YbNiSn in Pnma by r2SCAN+rVV10 => E$_{form}$ -0.62 eV atom⁻¹
rutile germanium dioxide, (210) surface plane by r2SCAN meta-GGA => surface energy γ 1.42 J m⁻²
thallium pyrovanadate (Tl$_4$V$_2$O$_7$) in P$\bar{3}$m1 by r2SCAN meta-GGA => position of the hole polaron level relative to the valence band edge 0.80 eV, self-trapping energy of the hole polaron 0.098 eV
Ru$_2$Zn$_2$B in Cmcm by HSE06 hybrid DFT => calculated bandgap energy 0.00 eV
FeCo$_2$Si$_2$ in Pmma by r2SCAN meta-GGA (remark: the magnetic order is undecided) => largest atomic magnetic moment 2.59 μ_B, saturation magnetization 0.00 T, unsigned degree of spin polarisation at E$_F$ 0.00 %, ferromagnetic stabilization energy relative to the lowest competing magnetic order -2 meV per magnetic atom
monoclinic vanadium ditelluride in C2/m by r2SCAN+rVV10 (remark: the magnetic order is undecided) => total magnetic moment per atom 0.50 Bohr magnetons per atom
NiMo$_{17}$N$_{36}$ in R3m by r2SCAN meta-GGA => shear modulus 200 GPa, elastic modulus 501 GPa
MnAlSi in I4mm by r2SCAN meta-GGA => bulk modulus B$_0$ 188 GPa
CdGa$_2$Se$_2$S$_2$ in C2 by r2SCAN+rVV10 => E$_{form}$ -0.78 eV atom⁻¹
YAlSe$_3$ in P2$_1$/c, (100) surface plane by r2SCAN+rVV10 => ionization energy 6.59 eV
potassium tetracyanoplatinate(II) (K$_2$Pt(CN)$_4$) in Pccn by DD-r2SCANH with spin-orbit coupling => minimum direct energy gap less the fundamental gap with the dielectric-dependent hybrid DD-r²SCANH 0.03 eV
Y$_4$Pt$_3$Ga in Pm, (21$\bar{1}$) surface plane by r2SCAN meta-GGA => surface energy γ 1.21 J m⁻²
L12-ordered Cu$_3$Ag, (111) surface plane by r2SCAN meta-GGA => E$_{ads}$(H) from r2SCAN -0.308 eV
BaCdSiSe$_4$ in Ama2 by an optimally tuned hybrid (PBE-based, with a spin-orbit correction) => calculated difference between the minimum direct gap and the fundamental gap with the optimally tuned hybrid functional 0.00 eV
ScCu$_4$P$_2$ in P4$_2$/mnm by r2SCAN meta-GGA => shear modulus 62 GPa, elastic modulus 162 GPa
PbGd2O2 in I4/mmm by r2SCAN meta-GGA => cell volume per atom 21.3 Å³/atom
Hf$_5$Si$_3$ in P6$_3$/mcm, (10$\bar{1}$1) surface plane by r2SCAN+rVV10 => vacuum work function 3.71 eV
K$_4$TeO$_5$ in I4, (110) surface plane by r2SCAN meta-GGA => surface energy γ 0.36 J m⁻²
Sr$_3$Nb$_2$O$_7$ in Cmcm by r2SCAN meta-GGA => mass per unit volume 5.55 g/cm³, E$_{hull}$ (compound itself excluded from the hull) 11 meV atom⁻¹, E$_{coh}$ 6.25 eV atom⁻¹, electronic density of states at the Fermi level N(E$_F$) 0.22 per eV per atom
Sc$_{16}$Cu$_{32}$Ga$_{15}$N in Im$\bar{3}$m by GGA-PBEsol => calculated bandgap energy 0.00 eV
lead tetraborate (PbB$_4$O$_7$) in Pmn2$_1$ by HSE06 hybrid DFT => calculated bandgap energy 5.62 eV
NdTa2O6F in Imma, (110) surface by band alignment in G0W0 (on r2SCAN's bands) (remark: about 0.5 eV more on a face of like energy; 4f levels left out) => G0W0 ionization potential 8.59 eV, E$_{vac}$ − E$_{CBM}$ (G_0W_0) 3.40 eV, E(O2/H2O) − E$_{VBM}$ (G0W0, pH 7) 3.34 eV
SnGe$_7$ in P$\bar{4}$3m by BEEF-vdW => total magnetic moment per atom 0.00 Bohr magnetons per atom
Cu$_4$ZrTe$_4$ in P$\bar{4}$3m, (110) surface plane by r2SCAN+rVV10 => surface energy γ 0.60 J m⁻²
La5CuPb3 in P63/mcm by r2SCAN meta-GGA (remark: with spin-orbit coupling) => E$_{hull}$ (compound itself excluded from the hull) 43 meV atom⁻¹
Rh$_2$NbIn in Fm$\bar{3}$m by r2SCAN+rVV10 => largest atomic magnetic moment 0.39 μ_B, saturation magnetization 0.20 T, unsigned degree of spin polarisation at E$_F$ 10 %, ferromagnetic stabilization energy relative to the lowest competing magnetic order 6 meV per magnetic atom
TmCoC2 in Amm2, (100) surface by r2SCAN meta-GGA (remark: on (100), nearest to Co and Tm) => DFT-r2SCAN reaction barrier for NH$_3$ dissociation from the adsorbed molecular precursor 0.57 eV, NH$_3$ dissociated-state energy with the fragments next to each other (r2SCAN meta-GGA) -1.71 eV, energy of the NH$_3$ dissociation transition state with the r2SCAN functional -0.564 eV
BiTiNbO6 in Pna21, neutral O vacancy, O-rich by r2SCAN+U => E$_f$ 5.01 eV
wurtz-stannite Cu$_2$CdSiSe$_4$ by HSE06 hybrid DFT => calculated minimum direct band gap 1.58 eV, mass per unit volume 5.32 g/cm³, E$_{hull}$ (compound itself excluded from the hull) -23 meV atom⁻¹
full-Heusler Ru$_2$TiSi by r2SCAN meta-GGA => mass per unit volume 8.73 g/cm³, E$_{coh}$ 6.45 eV atom⁻¹
Hf$_4$C$_3$O in Cmmm by r2SCAN+rVV10 => mass per unit volume 13.01 g/cm³, E$_{hull}$ (compound itself excluded from the hull) 21 meV atom⁻¹, E$_{coh}$ 8.18 eV atom⁻¹, electronic density of states at the Fermi level N(E$_F$) 0.20 per eV per atom
Mg$_5$ZnN$_4$ in Pmmn, (021) surface plane by r2SCAN meta-GGA => ionization energy 2.55 eV